First-principles data

At the OFR2 level, AlP (aluminum phosphide) (I4mm) shows a density of states within about 0.2 eV of the Fermi level of 0.289 states/eV per atom and a mean Fermi velocity of 6.552 10⁵ m/s.
According to HSE06, TaIrRhZn (I-4m2) (+1.5% uniaxial strain along [001]) has a density of states within about 0.2 eV of the Fermi level of 0.243 states/eV per atom, a mean Fermi velocity of 8.575 10⁵ m/s, an energy relative to the unstrained cell of 1.889 meV/atom and a uniaxial stress, positive in tension of 2.741 GPa.